First-principles data

| Formula | Case | Functional | Remark | C11 (2D, monolayer) [N/m] | C12 (2D, monolayer) [N/m] |
|---|---|---|---|---|---|
| Al2Te3 bilayer of the α-In2Se3 type, fourfold side down over fourfold side up, going from AcBbA BcCaB to AcBbA CaAbC stacking by sliding | site order: bottom to top, uppercase = anion | r2SCAN+rVV10 | not checked against measurements | 85.0 | 28.7 |
| a parallel bilayer of GaS sliding from AbbA BccB to AbbA CaaC stacking | under a vertical pressure of 8 GPa, sites lettered from the bottom, anions in capitals | DFT-LDA | not checked against measurements | 94.0 | 22.5 |